Co (space group P63/mmc), B migration by the interstitial mechanism, ferromagnetic, at the highest saddle for diffusion within the (001) plane, B next to 6 Co | RPBE | energy ħω of the lower of the two B modes transverse to the diffusion path (frozen lattice) 55 meV | higher B vibrational frequency ħω normal to the jump path in a rigid host lattice 112 meV